First-principles data

Li on C's site in 4H-SiC in P63mc (4H polytype, quasi-cubic (k) C site, charge -1, Li relaxed off the site, like an interstitial beside a vacancy, no free-carrier scattering, 1e20 defects/cm³, averaged over directions) was studied in HSE06 (partly with r2SCAN force constants) + T-matrix and Boltzmann transport (remark: the same calculation in r2SCAN missed its lab check on dopants that give free carriers; the defect's scattering is probably a little low; from a small supercell, whose images affect the defect strongly), where its phonon thermal conductivity at 300 K with defect-induced force-constant changes but no mass difference equals 209 W m-1 K-1.